- alpha-quartz SiO2, Au at an interstitial site (Au_i), M_tot = 1 μ_B at q = 0, M_tot = 0 μ_B at q = -1, metastable state at q = 0: DD-r2SCAN (remark: one charge is never the lowest (negative U); such values missed their lab check) relaxation energy (charge 0, from the geometry of charge -1) 1.03 eV, Huang Rhys factor (charge 0, from the geometry of charge -1) 31, effective phonon energy (charge 0, along the 0/-1 configuration coordinate) 25 meV, relaxation energy (charge -1, from the geometry of charge 0) 1.10 eV, Huang Rhys factor (charge -1, from the geometry of charge 0) 33, effective phonon energy (charge -1, along the 0/-1 configuration coordinate) 26 meV
- InGaZnO4 (indium gallium zinc oxide) (#10), Li–F defect pair (LiZn–FO), Ga and Zn ordered in rows, charge +2, spin 1, on the O site with 3 In and 1 Zn at a mean 2.12 Å, about C1 symmetry, nucleus: Zn with 4 O at 1.93 to 1.99 Å, 2.55 Å from the atom with the most spin: PBEsol on HSE06 geometries quadrupole coupling eQVzz/h of ⁶⁷Zn -5.68 MHz, net spin on the atom (in its Voronoi cell) 0.028 electrons
- bare CoSi2(111), ending in a Si-Co-Si trilayer, surface Co atom (bonded to 7 Si, and to N of the adsorbate; 0.5 Å below the adsorbate-free surface's top heavy atom) beside intact adsorbed NH2, coverage 0.91 per nm²: PBEsol ΔSCF on r2SCAN+rVV10 geometries (remark: its lab check passed, but had no case like this; its calibration, in a metal, may not carry over) core-level Co 2p3/2 binding energy (from the Fermi level, calibrated to one measured line) 778.41 eV
- CoSi (cobalt silicide) (#198), one C atom captured by the Si monovacancy: r2SCAN+rVV10 on rescaled r2SCAN geometries (remark: not checked against measurements) log10 of the vacancies per host atom needed to trap half of the C (100 °C) -44.9, log10 of the vacancies per host atom needed to trap half of the C (400 °C) -25.1, log10 of the vacancies per host atom needed to trap half of the C (800 °C) -15.9
- the aqueous cleavage of the Si-O bond of Si(OH)-O at a corner of the cage Si4O6, whose other corners bear H (a cluster model of SiO2) by acid hydrolysis with H3O⁺, 3 further explicit waters, etchant at 1 mol/L, associative path: PBE0-D3(BJ)/SMD//B3LYP-D4 (remark: this method missed its lab check; probably too high, as the hydronium must stay beside the bond) Gibbs energy of the reactant complex relative to the separated reactants (25 °C) 27.1 kJ/mol, Gibbs energy of the first transition state relative to the separated reactants (Si-O forms, 25 °C) 68.6 kJ/mol, Gibbs energy of the intermediate relative to the separated reactants (adduct, 25 °C) 56.9 kJ/mol, Gibbs energy of the second transition state relative to the separated reactants (Si-O breaks and 2 H transfers, 25 °C) 66.0 kJ/mol, Gibbs energy of the product complex relative to the separated reactants (25 °C) -30.1 kJ/mol
- adsorbed H atom on C6H6-precovered Mo(110), C6H6 precoverage 1.1 × 10¹⁴ cm⁻², in-plane cell area 1.75 nm²: rev-vdW-DF2 (remark: this method missed its lab check on clean surfaces; the clean surface's cell may differ in width) change in adsorption energy from the clean surface (positive if weaker) -0.02 eV
- gas-phase ion-pair formation e⁻ + AlH(NEtMe) → Al(NEtMe)⁺ + H⁻ + e⁻: B2GP-PLYP-D3(BJ)//ωB97X-D3(BJ) (remark: not checked against measurements) thermochemical threshold energy at 0 K 8.93 eV
- N dangling bond (backed by two Si) near the interface of Si3N4 on Si(001), 3.3 Å into the amorphous Si3N4 from interface 1, total charge 0, reaction: N• + H2 → N-H + H: HISS (remark: one path at one site in one model; the bonds that change differ from those named; an end point may not be fully relaxed; more than one step, with one saddle converged; not checked against measurements) energy of the transition state relative to the neutral dangling bond alone and H2 in the gas 0.62 eV
- otherwise Cl-covered Ge(001) with a (2×1) reconstruction, reaction B2H6(g) → BH3* + BH3(g) (dissociative adsorption) at the two atoms of one dimer (bare Ge and bare Ge), A = 2.56 nm² per surface cell: r2SCAN+rVV10 length of the new B-Ge bond in the product 2.13 Å
- bixbyite In2O3 (#206), O self-interstitial (O_i), charge -1, spin 1/2, about C1 symmetry, nucleus: In with 7 O at 2.14 to 2.38 Å, 2.38 Å from the atom with the most spin: PBEsol on HSE06 geometries (remark: this charge is never the stable one) quadrupole coupling eQVzz/h of ¹¹⁵In 150 MHz, net spin on the atom (in its Voronoi cell) 0.003 electrons
- a-Al2O3 with an OH site density of 7.2 sites/nm², reaction SiMe2(nBu)(NMe2) → SiMe2(nBu)* + NMe2* (SiMe2(nBu)(NMe2) = butyl(dimethylamino)dimethylsilane), lateral cell area 2.22 nm², under 10 Pa of gas: transition-state theory on HSE06-D3(BJ)//r2SCAN+rVV10 (remark: r2SCAN+rVV10 missed its lab check on sticking probabilities; one patch of a glass that a learned potential made; the slab has a lower form; with estimated vibrations) log10 of the rate constant of the reaction from the adsorbed state in s⁻¹ (250 °C) -3.6
- HfO2:(Sc,Nb) in the polar Pca2₁ phase, on 6.25% and 6.25% of cation sites respectively, at zero stress, single quasirandom Hf28Sc2Nb2O64 supercell without domain walls, tensor axes: 1 long axis, 3 along P (P = 0 in fluorite): r2SCAN+rVV10 (remark: not checked against measurements) piezoelectric constant e33 -1.39 C/m², piezoelectric constant e31 -1.75 C/m², piezoelectric constant e32 -1.52 C/m², piezoelectric constant e15 -0.27 C/m², piezoelectric constant e24 0.67 C/m²